{"formula": "CoNiAlSi", "sg": "#4", "xc": "DFT (PBE)", "net magnetic moment μ [Bohr magnetons per atom]": 0.00}
{"formula": "IrSiS3", "sg": "#148", "xc": "r²SCAN+rVV10", "formation energy [eV atom⁻¹]": -0.51}
{"formula": "CaB2C4", "sg": "C2", "xc": "DFT (r2SCAN)", "average volume per atom [Å³/atom]": 11.3}
{"formula": "MgMnVTe3", "sg": "#187", "xc": "r²SCAN+rVV10", "average volume per atom [Å³/atom]": 24.3}
{"formula": "CoMnPt2O6", "sg": "#65", "xc": "DFT (r2SCAN)", "average volume per atom [Å³/atom]": 10.8}
{"formula": "Cs2FeO4", "sg": "P21/m", "xc": "DFT (PBE)", "average volume per atom [Å³/atom]": 25.8}
{"formula": "Ga2AlTe3", "sg": "Cm", "xc": "r²SCAN+rVV10", "average volume per atom [Å³/atom]": 30.8}
{"formula": "LuAlO3", "sg": "P63/mmc", "xc": "DFT (r2SCAN)", "density ρ [g cm⁻³]": 7.35, "ΔE vs. competing phases [meV atom⁻¹]": 83, "cohesive energy of the solid [eV atom⁻¹]": 6.82, "measured": "LuAlO3 (perovskite, Pnma): density = 8.3 g/cm³ (single crystal, Ce-activated)"}
{"formula": "Sr2MnO2Cl2", "sg": "#139", "xc": "r²SCAN+rVV10", "maximum local magnetic moment [μ_B]": 3.95, "spontaneous magnetization [T]": 0.00, "ferromagnetic stabilization energy relative to the lowest competing magnetic order [meV per magnetic atom]": -89}
{"formula": "YBi2O4Cl", "sg": "#123", "xc": "r²SCAN+rVV10", "modulus of rigidity [GPa]": 45, "Young's modulus (Y) [GPa]": 113}
{"formula": "LaPtZn2", "sg": "#63", "case": "no spin", "xc": "DFT (r2SCAN)", "bulk modulus K [GPa]": 80}
{"formula": "cubic spinel NiRh2O4", "xc": "DFT (PBE)", "net magnetic moment μ [Bohr magnetons per atom]": 0.29}
{"formula": "ordered U2Zr0.5Ti0.5", "sg": "#47", "xc": "DFT (PBE)", "formation energy [eV atom⁻¹]": 0.03}
{"formula": "MgNiO2", "sg": "#123", "xc": "DFT (PBE)", "formation energy [eV atom⁻¹]": -1.68}
{"formula": "Sr4Lu6O13", "sg": "P21/m", "xc": "r²SCANh", "calculated smallest direct band-gap energy Eg,dir [eV]": 4.17, "density ρ [g cm⁻³]": 7.92, "ΔE vs. competing phases [meV atom⁻¹]": 53}
{"formula": "MoPO4", "sg": "#62", "xc": "r²SCAN+U", "net magnetic moment μ [Bohr magnetons per atom]": 0.00}
{"formula": "Cs4Pt2O", "sg": "#12", "xc": "hybrid DFT (HSE06)", "calculated smallest direct band-gap energy Eg,dir [eV]": 1.91}
{"formula": "Ca2(CO3)F2", "sg": "Ama2", "xc": "DFT (PBE)", "formation energy [eV atom⁻¹]": -2.84}
{"formula": "Cs2MgHgF6", "sg": "#225", "xc": "hybrid DFT (HSE06)", "calculated smallest direct band-gap energy Eg,dir [eV]": 5.15}
{"formula": "Sc3NiAlSi4", "sg": "#65", "xc": "DFT (r2SCAN)", "formation energy [eV atom⁻¹]": -0.70}
{"formula": "Cs3LiSi5", "sg": "#44", "case": "no spin", "xc": "DFT (r2SCAN)", "density ρ [g cm⁻³]": 2.79, "cohesive energy of the solid [eV atom⁻¹]": 3.06}
{"formula": "Sc2RhIr4AlB2", "sg": "P2/m", "xc": "DFT (r2SCAN)", "average volume per atom [Å³/atom]": 13.2}
{"formula": "CsLi2Br3", "sg": "#36", "xc": "r²SCAN+rVV10", "density ρ [g cm⁻³]": 3.57, "ΔE vs. competing phases [meV atom⁻¹]": 7, "cohesive energy of the solid [eV atom⁻¹]": 3.25}
{"formula": "W4Be2C5", "sg": "#166", "xc": "DFT (r2SCAN)", "bulk modulus K [GPa]": 354}